| crystal | space group | system | method | result |
|---|---|---|---|---|
| BeHg2ZnTe4 | R3m | +2.4% biaxial strain in the (10-10) plane | HSE06 | calculated minimum direct band gap 0.577 eV; E_strained − E_unstrained 8.794 meV per atom; mean in-plane stress (negative in compression) 1.901 GPa |
| Ga2Te3 | Cm | - | PBEsol | V/N 31 Å³/atom |